DFT results

Calculations on amorphous 85.2HfO₂-9.3La₂O₃-5.5MgO (mol%) with r²SCAN with HSE06's shift (remark: a learned potential made the glass) yield a computed band gap energy by the Tauc method of 5.37 eV and a refractive index at a wavelength of 633 nm of 2.075.
With r2SCAN meta-GGA, we obtain for amorphous 61.3Ta₂O₅-38.7ZnO (mol%) (remark: a learned potential made the glass) a static dielectric constant ε_0 of 19.9.
With r²SCAN+rVV10, we obtain for amorphous 57.1HfO₂-37ZrO₂-5.8La₂O₃ (mol%) (remark: a learned potential made the glass) a mass density ρ_m of 7.521 g/cm^3, an E-modulus of 119 GPa, an avg. CN of cations of 6.36, an average bond distance of 2.156 Å and an E_form of -3.71 eV atom⁻¹.
Calculations on amorphous 85.7SnO₂-14.3Al₂O₃ (mol%) with r²SCAN with HSE06's shift (remark: a learned potential made the glass) yield a refractive index at a wavelength of 633 nm of 1.998.
With r²SCAN+rVV10, we obtain for amorphous 36.5Ta₂O₅-54TiO₂-9.5Nb₂O₅ (mol%) (remark: a learned potential made the glass) a mass density ρ_m of 6.059 g/cm^3, an E-modulus of 103 GPa, an avg. CN of cations of 5.68, an average bond distance of 1.956 Å and an E_form of -3.09 eV atom⁻¹.
With r²SCAN with HSE06's shift, we obtain for amorphous Ta70Ti30 oxide (remark: a learned potential made the glass) a computed band gap energy by the Tauc method of 4.29 eV and a refractive index at a wavelength of 633 nm of 2.205.
With r²SCAN with HSE06's shift, we obtain for amorphous 88.9ZnO-11.1In₂O₃ (mol%) (remark: a learned potential made the glass) a refractive index at a wavelength of 633 nm of 2.141.
Calculations on amorphous 95.3SiO₂-4.7P₂O₅ (mol%) with r²SCAN with HSE06's shift (remark: a learned potential made the glass) yield a computed band gap energy by the Tauc method of 7.76 eV and a refractive index at a wavelength of 633 nm of 1.476.